First-principles data

tungsten carbide (WC) [P6̄m2, #187], (0001) face, relaxed 17.0 Å WC-type slab, 1×1 surface unit cell, cut between layers 1.42 Å apart to expose carbon on one face and tungsten on the opposite face by r2SCAN => work function φ (on the side cut with C outermost) 6.35 eV, work function φ (on the side cut with W outermost) 5.11 eV
Ni2Si [Pnma], (001) surface, outer planes as cut: Ni/Ni/Si/Ni at depths of 0.0/0.9/1.2/1.9 Å, axes: 5.0 × 3.7 × 7.0 Å by r2SCAN+rVV10//rev-vdW-DF2 (remark: not checked against measurements) => work function φ 4.37 eV [lab value: Ni2Si (Pnma): work function = 4.9 eV]
Ni₂Al₃ [P3̄m1, #164], (0001) face, outer planes as cut: Ni/Al/Ni/Al at depths of 0.0/0.7/1.4/2.4 Å, axes: 4.0 × 4.0 × 4.9 Å by optB88-vdW//rev-vdW-DF2 (remark: not checked against measurements) => work function φ 4.83 eV
Ti(0001) by r2SCAN+rVV10 => work function φ 4.04 eV
ScSi [Cmcm], (111) surface, outer planes as cut: Sc/Si/Si/Sc at depths of 0.0/0.1/1.9/2.0 Å, axes: 4.0 × 9.9 × 3.7 Å by RPBE//rev-vdW-DF2 (remark: not checked against measurements) => work function φ 3.30 eV
Ir(111) under 1.5% of biaxial tension by RPBE => work function φ 5.31 eV
TiSi [Pnma], (210) surface, outer planes as cut: Si2/Ti2/Ti2/Si2 at depths of 0.0/0.1/0.6/0.8 Å, axes: 6.5 × 3.6 × 5.0 Å by r2SCAN+rVV10//rev-vdW-DF2 (remark: not checked against measurements) => work function φ 4.50 eV
nickel monoaluminide (NiAl) [Pm3̄m, #221], (5 1̄ 1) facet, unreconstructed, vicinal to Al-ended (100), third lowest-energy edge termination in PBEsol at midway chemical potentials, whose least coordinated atom is Al with 4 neighbours, with 1 more Al atom per period than the crystal and its terraces would have by LDA on rescaled PBEsol geometries (remark: not checked against measurements) => work function φ 4.33 eV